tetragonal ordered ZrIn0.5Al0.25Ga0.25 in P4/mmm, No. 123 / r²SCAN-L (remark: doubtful: it includes the strain energy of another functional's geometry) / enthalpy of mixing ΔH_mix from the P4/mmm end members Zr2InAl and Zr2InGa: 4.067 meV/atom
tetragonal ordered ZrIn0.5Al0.375Ga0.125 in I4/mmm, No. 139 / r²SCAN-L (remark: doubtful: it includes the strain energy of another functional's geometry) / enthalpy of mixing ΔH_mix from the P4/mmm end members Zr2InAl and Zr2InGa: 2.107 meV/atom